Simulation summary

Calculations on HfZrCuSi4 (Cmcm) with r2SCAN yield a heat of formation of -0.6 eV/atom. With r2SCAN, we obtain for a (10-10)-cut slab of Hf2Ni4ZnGa (thickness ~10 Å, Co replacing the outermost Ni atoms) a spin polarisation near the Fermi level of -16.80 % and a largest local magnetic moment (spin contribution) of 1.614 μB. Calculations on substitutional sulfur on the nitrogen site (S_{N}) (site 3 of 4) in Hf2CN (Pmm2) (1 out of 8) with PBEsol yield an energy of substitution of 2.3 eV. Calculations on the (110) surface of CaLa5 (P4/mmm) (7.7 Å film) with r2SCAN (remark: doubtful) yield a DOS within ~0.2 eV of E_F of 1.396 states/eV per atom. Calculations on Cs2K2CdP2 (R-3m) with PBEsol yield a mean atomic volume of 39 A^3/atom. With r2SCAN, we obtain for NaMn3O6 (C2/m) a net magnetization of 0.8 μB per atom. With PBEsol, we obtain for Ti3Nb2C2N3 (I4/mmm) a DOS within ~0.4 eV of E_F of 0.378 states/eV per atom. With r2SCAN, we obtain for substitutional iron on the zinc site (Fe_{Zn}) (site 2 of 3) in ordered Hg0.25Zn0.75Se0.5Te0.5 (R3m) (1 out of 12) a largest local magnetic moment (spin contribution) of 3.392 μB.